DFT results

1. bond scission in SiF3N(CH3)2* to give N(CH3)2* and SiF3* on NiSi(010) with a mixed Ni–Si termination (axis convention b < a < c): rev-vdW-DF2 stretched N-Si bond length in the TS geometry (bond breaking) 1.93 Å, ν_imag of the transition state (magnitude, slab frozen) 65 cm⁻¹, net Bader charge on the adsorbate in the activated complex -0.45 e, ZPVE correction to the forward barrier height -0.02 eV